tungsten atom in place of aluminum at the Σ5 [001](310) symmetric tilt grain boundary in L12 Al₃Sc (replacing the most tightly squeezed aluminum atom, one solute atom for every 1.06 nm²) was studied in r2SCAN meta-GGA (remark: not checked against measurements), where its segregation energy relative to a substitutional site in bulk Al₃Sc (negative = favorable segregation) equals 0.09 eV.